At the HSE06 level, a neutral Ta vacancy in Ta4CoSi (space group P4/mcc) (24-atom cell) shows a near-Fermi-level density of states (DOS, window half-width ≈ 0.4 eV) of 0.520 states/eV per atom.
According to HSE06, a (010)-oriented ordered In₀.₆Al₀.₄As₀.₈Sb₀.₂ surface (space group Imm2, No. 44) (8.5 Å thick film) has a surface energy of 0.59 J m⁻².
According to r2SCAN+rVV10, a (100)-oriented La₂YNi₂B₂N₃ surface (space group I4/mmm, No. 139) (7.3 Å thick film) has an E_vac − E_F of 2.88 eV.
According to HSEsol, a substitutional Se impurity at the Te site in Hf₂Te₃ (space group R3̄, No. 148) (on 1 of 18 sublattice sites) has a near-Fermi-level density of states (DOS, window half-width ≈ 0.4 eV) of 0.363 states/eV per atom.